Al1 As1 Ge2 [#31], (100) surface plane | r²SCAN | surface energy σ: 1.03 J m⁻²
O6 Sr3 W1 [#14], (10-1) surface plane | r²SCAN (remark: perhaps lowered by a distortion) | surface energy σ: 1.10 J m⁻²
Al2 Mg1 P4 Si1 [#26], (230) surface plane | r2SCAN+rVV10 | surface energy σ: 1.08 J m⁻²
Zr2OsPtSb2 [I-42d], (112) surface | r²SCAN (remark: may be polar) | surface energy σ: 1.67 J m⁻²
N10 Sc9 Zn1 [#160], (10-17) surface plane | r²SCAN | surface energy σ: 2.46 J m⁻²
ZrNb7 [P4/mmm], (001) surface | r²SCAN | surface energy σ: 1.78 J m⁻²
Te2 Tl1 Y1 [#166], (10-14) surface plane | r2SCAN+rVV10 | surface energy σ: 0.43 J m⁻²
Be10 N2 O7 [#160], (01-12) surface plane | r²SCAN | surface energy σ: 1.72 J m⁻²
Cr1 H2 [#166], (0001) surface plane | r2SCAN+rVV10 | surface energy σ: 0.49 J m⁻²
Ba1 Cu2 Zn9 [#141], (310) surface plane | r²SCAN | surface energy σ: 1.07 J m⁻²
BeAl2S4 [Fd-3m], (100) surface | r²SCAN | surface energy σ: 0.55 J m⁻²
Ga1 In1 S2 [#160], (11-20) surface plane | r2SCAN+rVV10 | surface energy σ: 0.84 J m⁻²
Lu2HfZrAuTl3 [P4mm], (103) surface | r²SCAN | surface energy σ: 1.07 J m⁻²
HgCd2 [I4/mmm], (111) surface | r2SCAN+rVV10 | surface energy σ: 0.69 J m⁻²
Sc8MgRu12Sn3 [I4/mmm], (100) surface | r²SCAN | surface energy σ: 2.12 J m⁻²
SrCu4As3 [P4/mmm], (102) surface | r²SCAN | surface energy σ: 0.47 J m⁻²
BaSr3In6Ga2Ge15 [R3], (12-32) surface | r²SCAN | surface energy σ: 0.68 J m⁻²
Cs2BaPbV2O8 [P21], (20-1) surface | r²SCAN | surface energy σ: 0.34 J m⁻²
Hf3 Nd1 S6 [#141], (110) surface plane | r²SCAN | surface energy σ: 0.54 J m⁻²
B1 F7 S1 [#195], (111) surface plane | r2SCAN+rVV10 | surface energy σ: 0.10 J m⁻²
C1 V2 [#136], (101) surface plane | r²SCAN | surface energy σ: 2.82 J m⁻²
Mn3Fe3Si2 [R3m], (11-20) surface | r²SCAN | surface energy σ: 1.82 J m⁻²
Fe2Co [I4/mmm], (110) surface | r²SCAN | surface energy σ: 2.69 J m⁻²
Al5 As1 P4 [#36], (310) surface plane | r2SCAN+rVV10 | surface energy σ: 1.04 J m⁻²